Simulation summary

Pt3Ni4 (R3m, no. 160), palladium dopant on a nickel site (PdNi) (site 2 of 4), 6.25% Pd substitution by DFT (PBEsol) => density of states within about 0.4 eV of the Fermi energy 1.444 states/eV per atom, spin polarization P close to the Fermi level -51.71 %, total spin moment per cell 13.77 μ_B, largest atomic spin magnetic moment 0.811 μ_B
YRu2Ga2B (P4/mmm, no. 123), gold dopant on a ruthenium site (AuRu), 1/8 substitution by WC => density of states within about 0.4 eV of the Fermi energy 0.418 states/eV per atom
YHfGe (P4/nmm, no. 129), scandium dopant on a hafnium site (ScHf), 1/8 substitution by mBEEF => density of states within about 0.4 eV of the Fermi energy 0.720 states/eV per atom
HfZnAl2 (P4/mmm) by DFT (PBEsol) => density of states within about 0.4 eV of the Fermi energy 0.259 states/eV per atom
A15 V3Pd, arsenic dopant on a palladium site (As_Pd), 12.5% As substitution by r²SCAN+SOC => density of states within about 0.4 eV of the Fermi energy 1.106 states/eV per atom
ZrTiCu2Si4 (P4mm, no. 99) by BLYP => density of states within about 0.4 eV of the Fermi energy 0.419 states/eV per atom
L12 titanium trialuminide (Pm-3m, no. 221), tin dopant on a titanium site (SnTi), 1/8 substitution by DFT (PBEsol) => density of states within about 0.4 eV of the Fermi energy 0.566 states/eV per atom
Ti5Si3 (P63/mcm), Nb substituting for Ti (15-fold site), 10% Nb by DFT (PBEsol) => density of states within about 0.4 eV of the Fermi energy 0.763 states/eV per atom
Ba4CaSn3O12 (Im-3m, no. 229), neutral missing tin atom (VSn), 40-atom host supercell by DFT (PBEsol) => density of states within about 0.4 eV of the Fermi energy 0.941 states/eV per atom
Sr4ZnIn (P4/mmm, no. 123), neutral missing strontium atom (VSr) (4-fold site), 24-atom host supercell by HSE06 hybrid DFT (remark: doubtful: a label or description may not fit the structure that was computed) => density of states within about 0.4 eV of the Fermi energy 0.676 states/eV per atom
ZrNb2N3 (R32) by DFT (PBEsol) => density of states within about 0.4 eV of the Fermi energy 0.333 states/eV per atom
Mg2Ir5GaB2 (P4/mbm, no. 127), gold dopant on an iridium site (AuIr) (4-fold site), 1/20 substitution by HSE06 hybrid DFT (remark: doubtful) => density of states within about 0.4 eV of the Fermi energy 0.184 states/eV per atom
K3WS4 (I-43m, no. 217), neutral missing potassium atom (VK), 32-atom host supercell by HISS => density of states within about 0.4 eV of the Fermi energy 0.437 states/eV per atom
SrSb2 (P21/m) by WC => density of states within about 0.4 eV of the Fermi energy 0.275 states/eV per atom
HfTaSe2Te2 (P-1, no. 2), neutral missing tellurium atom (VTe) (next to 1 Hf and 2 Ta), 24-atom host supercell by optPBE-vdW => density of states within about 0.4 eV of the Fermi energy 0.459 states/eV per atom
HfNb3CN2 (C2, no. 5), silicon dopant on a carbon site (SiC), 1/5 substitution by r²SCAN+SOC => density of states within about 0.4 eV of the Fermi energy 0.395 states/eV per atom
Mo7Ni (Im-3m, no. 229) by TM => density of states within about 0.4 eV of the Fermi energy 0.881 states/eV per atom
Zr3NbO (R-3m, no. 166), fluorine dopant on an oxygen site (FO), 1/7 substitution by DFT (PBEsol) => density of states within about 0.4 eV of the Fermi energy 0.905 states/eV per atom
Pt2Bi3Te (P-3, no. 147), selenium dopant on a tellurium site (SeTe), 1/6 substitution by r2SCAN meta-GGA => density of states within about 0.4 eV of the Fermi energy 0.427 states/eV per atom
La3Ru2Zn9 (C2/m, no. 12), calcium dopant on a lanthanum site (CaLa) (17-fold site), 1/6 substitution by r2SCAN meta-GGA => density of states within about 0.4 eV of the Fermi energy 0.596 states/eV per atom
CsCl-type MnPd, silver dopant on a manganese site (AgMn), 6.25% Ag substitution by r2SCAN meta-GGA (remark: not the ground state) => density of states within about 0.4 eV of the Fermi energy 0.425 states/eV per atom, spin polarization P close to the Fermi level -32.81 %, total spin moment per cell 69.43 μ_B, largest atomic spin magnetic moment 4.284 μ_B
MgPt2Ga (I4/mmm) by DFT (PBEsol) => density of states within about 0.4 eV of the Fermi energy 0.247 states/eV per atom
Pt5Se6Te4 (P-1), neutral Pt vacancy (next to 6 Te), 30-atom cell by rVV10 => density of states within about 0.4 eV of the Fermi energy 0.394 states/eV per atom
Ca5In (P-1, no. 2) by vdW-DF-cx => density of states within about 0.4 eV of the Fermi energy 0.876 states/eV per atom